r²SCAN run on MgCuAl2 (Cmcm), Cd substituting for Mg, 1 in 12 finished: substitutional energy = 0.70 eV
PET-OMAD-S (machine-learned potential) run on AlB4N4P (R3m, rhombohedral), Si(B) (site 4 of 4), 1 in every 16 substituted finished: substitutional energy = 3.37 eV
DFT-LDA run on CdZnSSe (P3m1), Al substituting for Cd (next to 1 S and 3 Se), 1 in 8 (remark: doubtful: it includes the strain energy of another functional's geometry) finished: substitutional energy = -0.11 eV
PBE+D3(BJ) run on BiSb3Se3Te3 (Cm, monoclinic), S(Te) (site 3 of 3), 1 in every 9 substituted finished: substitutional energy = -0.21 eV
PBE+D3 run on Na3Bi (Fm-3m), Ge substituting for Bi, 1 in 8 finished: substitutional energy = 1.68 eV
PBE+D3(BJ) run on PtSnS2Se2 (Pm, monoclinic), Br(Se) (next to 1 Pt and 2 Sn), 1 in every 8 substituted (remark: doubtful) finished: substitutional energy = -0.19 eV
LAK run on AlSb (F-43m, cubic), Ge(Sb), 1 in every 16 substituted (remark: doubtful: it includes the strain energy of another functional's geometry) finished: substitutional energy = 1.11 eV
vdW-DF-cx run on ordered Ba0.5Sr0.5O (P4/mmm, tetragonal), Cs(Ba), 1 in every 8 substituted (remark: doubtful: it includes the strain energy of another functional's geometry) finished: substitutional energy = 4.03 eV